DFT-LDA gives the (11-20) surface plane of BeZnS2 in Cm (5.4 Å thick) a CBM depth below vacuum of 4.14 eV. r2SCAN meta-GGA predicts that Bi incorporated on the Hg sublattice in zinc-blende HgSe (on 1 of 16 sublattice sites) has a substitutional energy of 0.67 eV. PET-OMat-S (machine-learned potential) predicts that neutral In on the Cu site in CuIn2 in I4_1/acd (Cu-rich limit, 24-atom supercell) has a formation enthalpy of 0.80 eV. DFT (PBEsol) predicts that a neutral N interstitial in CrN2 in P-6m2 (N-rich limit, 36-atom supercell) has a formation enthalpy of 7.33 eV. DFT (PBEsol) gives the (100) surface plane of SrCa2Cu9 in C2/m (12.6 Å thick) a workfunction of 3.37 eV. r2SCAN meta-GGA gives Ir3Ga2Al in P4/mmm a unit-cell parameter a of 3.014 angstrom, a c-axis length of 9.056 angstrom, a ρ of 15.00 g/cm3, a ⟨d_NN⟩ of 2.608 angstrom and a shortest interatomic distance d_min of 2.599 angstrom. AM05 predicts that a neutral vacancy on the Sc sublattice in Ba3Sc2NbO9 in P-3m1 (supercell size: 30 atoms) has a density of states within about 0.4 eV of the Fermi energy of 0.879 states/eV per atom. r2SCAN meta-GGA predicts that the (110) surface of Ru2Ir3Zn in P4/mmm (11.5 Å film) has a density of states within about 0.2 eV of the Fermi energy of 0.941 states/eV per atom. HSEsol predicts that Al substituting for Ge in Ti2GeO6 in C2/c (1 in 4) has a calculated widest gap in the density of states around E_F of 3.700 eV, a calculated E_LUMO − E_HOMO of 1.780 eV, a net spin magnetic moment per cell of 1 μ_B and a highest spin magnetic moment among all atomic sites of 0.426 μ_B. HSE06 hybrid DFT predicts that La2Pd6B in R-3m has a density of states within about 0.4 eV of the Fermi energy of 0.231 states/eV per atom. HSE06 hybrid DFT predicts that S substituting for Se (site 2 of 3) in a sheet of Hf2PtSe3Te3 (1 in 9) (remark: doubtful: it includes the strain energy of another functional's geometry) has a substitutional energy of -0.22 eV. r2SCAN meta-GGA gives InHf3Zr2N4 in Cm a ρ of 10.26 g/cm3, a ⟨d_NN⟩ of 2.244 angstrom, a unit-cell parameter a of 13.75 angstrom, a b lattice parameter of 3.266 angstrom, a c-axis length of 6.600 angstrom and a cell angle beta (conventional cell) of 103.9 degrees. DFT (PBEsol) gives the (110) surface of Lu3Ru2Ge3 in Cmcm (7.8 Å film) a specific surface energy of 1.91 J m⁻². DFT (PBEsol) predicts that a (110) thin film of TiNb (about 14 Å thick, with iron in place of the outermost niobium) has a net magnetic moment μ of 0.09 Bohr magnetons per atom. MS-PBEl predicts that Ga incorporated on the Hg sublattice in HgGeTe in P3m1 (doped with 25% gallium) has a density of states within about 0.4 eV of the Fermi energy of 0.340 states/eV per atom. SG4 gives Re incorporated on the Ti sublattice in MoSi2-type Ti2Pd (on 1 of 18 sublattice sites) a density of states within about 0.4 eV of the Fermi energy of 0.878 states/eV per atom.